Computed values

r²SCAN+rVV10 predicts that a polar o-phase (Pca21) Hf0.5Zr0.5O2 (101) film with 8 layers of metal ions and vacuum on both sides (polar axis c, Hf and Zr in alternate planes, with 1 × (O replaced by N on the positive face and H⁺ added on the negative face) per 37 Å² cell) (remark: the same calculation in HSE06 missed its lab check; sensitive to the arrangement of H; the k-mesh can miss a band edge) has an ionisation energy (from the bulk band edge, polarization's positive face) of 6.44 eV and an ionisation energy (from the bulk band edge, polarization's negative face) of 6.06 eV.

DFT-r2SCAN gives a Ga atom (bonded to 5 O at 1.83 to 2.26 Å) in amorphous Ga2O3 (defect-free, quenched sample 4) (remark: such values missed their lab check; a learned potential made the glass) a quadrupole coupling C_Q of ⁷¹Ga of -17.6 MHz and a field-gradient asymmetry η of 0.83.

LAK on r²SCAN geometries predicts that an O atom (neighbours Ga at 1.81 Å (which has 4 O), Zn at 1.99 Å (4 O), In at 2.04 Å (3 O); 2.85 Å from the defect) at an O vacancy holding one H (charge 0; as H on metal; the missing O was bonded to 2 In and 1 Ga; nearest metals Ga at 1.7 Å, In at 1.9 Å, Ga at 3.3 Å, In at 3.4 Å and Zn at 3.7 Å) in low-density a-InGaZnO4 model with ρ = 4.75 g·cm⁻³ (remark: a learned potential made the glass; this form is never the stable one in HSE06) has a net s spin on the atom (in its PAW sphere) of 0.007 electrons and a net p spin on the atom (in its PAW sphere) of 0.079 electrons.

PBEsol on HSE06 geometries predicts that the V_N defect in GaN (gallium nitride) (charge +2, spin 1/2, about C3v symmetry, nucleus: Ga with 4 N at 1.93 to 1.98 Å, 3.05 Å from the atom with the most spin, mean of 6 alike) (remark: this charge is never the stable one; rough, as it's sensitive to the k-mesh; the isotropic part lacks core polarization) has an isotropic ⁶⁹Ga hyperfine coupling a of 27.4 MHz and an axial ⁶⁹Ga hyperfine coupling b (A∥ = a + 2b) of 1.47 MHz.